First-principles data

Formula  Space group  Method  Remark  Mixing enthalpy with respect to P4/mmm Ba₂TiSnO₆ and P4/mmm Ba₂NbSnO₆ [meV/atom]
Ba4TiNbSn2O12  I4/mmm  RPBE  doubtful: it includes the strain energy of another functional's geometry  -11.15